Simulation summary

Compound & Space group & System & Method & Remark & Result \\
\hline
the reaction Ir(EtCp)(cod)* + H* → Ir(cod)* + EtCpH* on Al/Ir-terminated IrAl(110) & - & EtCpH: 1-ethylcyclopentadiene, cod: 1,5-cyclooctadiene & RPBE//rev-vdW-DF2 & the path may rise further; a lower path, on which other bonds change too, may exist; only an estimate, as no saddle converged & activation energy relative to the separately adsorbed reactants 2.10 eV \\
silicon at the coincidence-lattice interface between the (001) faces of Mo and TiN & - & most energetically favourable site, 1 impurity atom per 0.79 nm², cell matching 8:9, misorientation 45°, strain on TiN -0.7%/-0.7% & DFT (r2SCAN) & an idealized interface, with no sites tried inside the TiN & distance between the silicon solute and its closest molybdenum neighbor 2.59 Å; distance between the silicon solute and its closest titanium neighbor 2.60 Å; distance between the silicon solute and its closest nitrogen neighbor 3.54 Å; net Bader charge of the Si solute -0.89 e; Voronoi polyhedral volume of the Si solute atom 14.2 Å^3 \\
amorphous gallium-zinc oxide (5:1 Ga:Zn) & - & 12 O atoms (those within 4 Å of the defect) at an O vacancy (charge +2; the missing O was bonded to 1 Ga and 2 Zn; nearest metals Ga at 2.3 Å, Zn at 2.9 Å, Ga at 2.9 Å, Zn at 2.9 Å and Ga at 3.3 Å) & DFT (r2SCAN) & not checked against measurements; a learned potential made the glass; without the cell's charged background, about 0.2 eV higher per unit of positive charge & initial-state contribution to the mean oxygen 1s binding-energy shift from the same atoms in the absence of the defect 0.20 eV \\
gas-phase reaction InH3 + H2S → InH2(SH) + H2 & - & - & PBE0-D3(BJ) & not checked against measurements & heat of reaction at 298 K (ΔH, negative if exothermic) -83.8 kJ/mol; reaction entropy at a temperature of 298 K and a pressure of 1 bar -14 J/(mol K) \\
gaseous Ti(OEt)2⁺ & - & doublet, cation of: diethoxotitanium & ωB97X-D3(BJ) & - & Ti–O distance (center to ligand) 1.739 Å; angle subtended at Ti by two O atoms 131 degrees \\
Cu₄Lu₃Ge₄ & Immm, orthorhombic & r2SCAN-relaxed structure, a < b < c & HSE06 + Boltzmann transport with a constant mean free path & not checked against measurements & transverse orbital magnetoresistance Δρ/ρ at Bλ = 100 T nm (averaged over three axes) 1.5 %; transverse orbital magnetoresistance Δρ/ρ at Bλ = 1000 T nm (averaged over three axes) 36 %; longitudinal orbital magnetoresistance Δρ/ρ at Bℓ = 100 T nm, averaged over three axes 0.45 %; longitudinal orbital magnetoresistance Δρ/ρ at Bℓ = 1000 T nm, averaged over three axes 7.8 % \\
interstitial H in amorphous In-Ga-Zn oxide (In:Ga:Zn = 10:1:1) & - & mean over sites & HISS & a learned potential made the glass; not checked against measurements & minimum single-hop proton migration barrier to another O, q = +1 0.79 eV \\
amorphous WO₃ with 4.1 OH/nm² (model of the native oxide on W) & - & reaction O-H* + RuO4 → O* and (RuO4·H)*, cell footprint 1.46 nm² & optB88-vdW//r²SCAN+rVV10 & not checked against measurements; one patch of a glass that a learned potential made & ΔE, separated reactants → adsorbed products 0.41 eV \\